Calculated properties

formula	space group	system	functional	remark	result
beryllium–strontium neutral-atom pair in isolation	-	zero of energy at infinitely separated atoms, lowest electronic state obtained	scalar-relativistic PBE0	not checked against measurements	interaction energy at a separation of 2.4 Å 0.810 eV; interaction energy at a separation of 2.6 Å 0.440 eV; interaction energy at a separation of 2.8 Å 0.145 eV; interaction energy at a separation of 3 Å -0.075 eV
SiO2 (amorphous, dried, strained and exposed Si, free OH: 1.4/nm²)	-	surface O atom (bonded to Si, and to Si of the adsorbate; level with the adsorbate-free surface's top heavy atom) beside reacted SiHCl3 (split into Cl3Si (on O) and H (on Si)), surface coverage 0.69 nm⁻²	r2SCAN+rVV10	one small patch, and a learned potential made the glass; the surface is metastable, as it has a lower form; other products may be lower	internuclear distance of the oxygen-silicon bond 1.63 Å; surface–adsorbate O–Si bond length 1.60 Å
amorphous InGaZnO4	-	Ga atom (bonded to 5 O; 4.00 Å from the defect) at an O vacancy holding one H (charge +1; as H on metal; the missing O was bonded to 1 Ga and 3 Zn; nearest metals Zn at 1.8 Å, Zn at 1.9 Å, Zn at 2.6 Å, Ga at 3.0 Å and In at 3.4 Å)	DFT (r2SCAN)	such values missed their lab check; a learned potential made the glass; the sign means little, as η is near 1	⁷¹Ga quadrupolar coupling constant C_Q 10.8 MHz; quadrupolar asymmetry 0.98
dissociation of adsorbed CHCHCHCHCH into adsorbed CHCHCHCCH and H on the Co/Si-terminated CoSi(100) surface	-	-	rev-vdW-DF2	not checked against measurements	reaction energy E_rxn, non-interacting separate adsorbates 0.50 eV
Cu2O(100) with bridging OH at an areal density of 5.6/nm², standing in for copper's native oxide	-	reaction [C4H9O3P]H* + Hf(NMe2)4 → [C4H9O3P]Hf(NMe2)3* + HNMe2 (Hf(NMe2)4 = tetrakis(dimethylamido)hafnium) at a full inhibitor layer of butylphosphonic acid (bound by BuPO3H2 + OH* → PC4H10O3* + H2O; 5.6 per nm²), less one molecule per cell,, 10 Pa gas pressure, 1.43 nm² cell	transition-state theory on r2SCAN+rVV10	not checked against measurements; a higher saddle may lie on the way; a surface atom is drawn up, over an unknown barrier; from a constrained structure, not a true saddle; includes a rearrangement of the surface; its electronic state is in doubt; other bonds change too; the reference layer relaxed to a lower form; the top may be a constrained point on the way into the layer; with estimated vibrations	log10 of the net rate per site in s⁻¹ at 150 °C, ignoring competing reactions -27.0; log10 of the net rate per site in s⁻¹ at 250 °C, ignoring competing reactions -22.9; log10 of the net rate per site in s⁻¹ at 350 °C, ignoring competing reactions -20.1
zirconium nitride (ZrN)	Fm-3m, no. 225	point defect Ru_Zr, chemical potentials bounded by the elemental phases or spontaneous vacancy formation, competing compounds not considered	PBEsol on r2SCAN geometries	not checked against measurements	E_sol(Ru), Zr-rich, μ_Ru = E_bulk(Ru) 4.81 eV; E_sol(Ru), N-rich, μ_Ru = E_bulk(Ru) 1.83 eV
gas-phase reaction SeF2 + H2O → SeF(OH) + HF	-	-	r2SCAN-D4//PBE0-D3(BJ)	not checked against measurements	ΔH_rxn at 298 K -17.2 kJ mol⁻¹
gas-phase dissociative ionization e⁻ + iPrNH2 → CH3CH(CH2)NH2⁺ (rearranged) + H + 2 e⁻	-	parent molecule: isopropylamine	ωB97M-V//ωB97X-D3(BJ)	-	thermochemical threshold at 0 K 9.00 eV
gas-phase dissociative electron attachment e⁻ + Si(NMe2)(OMe)3 → Si(OMe)3⁻ + NMe2	-	-	B2GP-PLYP-D3(BJ)//ωB97X-D3(BJ)	not checked against measurements	thermochemical threshold at 0 K 3.06 eV
antiparallel-stacked bilayer HfS2 (AbC CbA)	-	biaxially strained by +4%, stacking written from the bottom layer up, anion sites capitalized	optB86b-vdW	not checked against measurements; sensitive to the choice of valence shells	ΔE vs. AbC AcB stacking 63.93 meV per unit cell; vertical distance between the nearest atomic planes of adjacent layers 3.536 Å
the reaction TaH3* → TaH2* + H* on Si-terminated TaSi2(10-12)	-	-	RPBE//rev-vdW-DF2	this method puts whole depositions too far uphill; the surface itself rearranges	reaction energy E_rxn, non-interacting separate adsorbates -0.05 eV
clean monoclinic HfO2(-111) surface	-	surface Hf atom (bonded to 6 O, and to F of the adsorbate; 0.9 Å below the adsorbate-free surface's top heavy atom; one of 2 alike) beside reacted hexafluorobutadiene (split into C4F5 (on Hf and O) and F (on Hf)), surface coverage 0.76 nm⁻²	PBEsol ΔSCF on r2SCAN+rVV10 geometries	its lab check passed, but had no case like this; other products may be lower; less sure for a transition metal in a compound	ΔBE(Hf 4f7/2) vs. the substrate peak 0.15 eV
wurtzite gallium nitride	-	point defect Sb_N, ground-state structure at each charge state q	DFT (r2SCAN)	the spin is unsure; not checked against measurements	V_rel (q = +2, E_F = VBM) 24.1 Å³; defect relaxation volume in charge state +2 at E_F = E_CBM 35.5 Å³; biaxial strain coefficient of the formation energy ((001) plane, tensile strain positive) in charge state +2, Fermi energy at the valence-band maximum -421 meV/%; linear coefficient of E_f(ε) for uniaxial stress in the [100] direction, ε > 0 in tension, charge state +2, ε_F at the VBM -142 meV/%
oxygen vacancy (V_O) close to the interface between amorphous ZrO2 and amorphous Al2O3	-	0.1 Å deep in a-Al2O3 from interface 1, bonded to 1 Al and 2 Zr, for E_F at the valence band edge of a-ZrO2 and O2 molecules as the reservoir	HISS	one site in one model; the defect moves or rebonds away from this site; a lower structure may be missing; not checked against measurements	formation energy, charge state +2 -4.30 eV
the gas-phase reaction Ta(NtBu)(NMe2)3 + H2O → Ta(NtBu)(NMe2)2(OH) + HNMe2	-	-	transition-state theory on ωB97M(2)//PBE0-D3(BJ)	not checked against measurements; the reactants first form a complex; the barrier from the reactants' complex may be much higher	decadic logarithm of the rate per molecule (s⁻¹) at T = 200 °C with 100 Pa of the co-reactant 2.9; decadic logarithm of the rate per molecule (s⁻¹) at T = 300 °C with 100 Pa of the co-reactant 2.8; decadic logarithm of the rate per molecule (s⁻¹) at T = 400 °C with 100 Pa of the co-reactant 2.7
[Cu(C2O4)2]³⁻ dissolved in water	-	distorted T-shaped, singlet, ligand bound by 3 carboxyl O; ligand, in any protonation state: oxalate	B3LYP-D4/C-PCM with no outer waters	-	minimum Cu–O_carboxyl bond distance 1.914 Å; max r(Cu–O) for bound carboxyl O 2.291 Å